DFT results

Task: estimate the r2SCAN ΔSCF on r2SCAN+rVV10 geometries result for a surface Co atom (bonded to 9 Co, and to F of the adsorbate; 0.2 Å above the adsorbate-free surface's top heavy atom; one of 2 alike) beside intact adsorbed HfF4 on pristine Co(0001) (areal coverage of 1.19 per square nanometer) (remark: its lab check passed, but had no case like this; its calibration, in a metal, may not carry over; about the mean of a spin-split line).
Answer: Co 2p3/2 core-level binding energy relative to EF (calibrated against one experimental peak) 778.33 eV